DFT results

crystal & symmetry & case & functional & result \\
\hline
ordered Ge0.1Si0.9 & R3m, no. 160 & point defect Bi_Ge, 1 in every 4 substituted & GGA-PBEsol & calculated HOMO-LUMO gap 0.000 eV \\
GaS (gallium monosulfide) & - & neutral point defect S_Ga in a sheet, supercell size: 36 atoms, chemical potential limit: S-rich & GGA-PBE & E_f 1.75 eV \\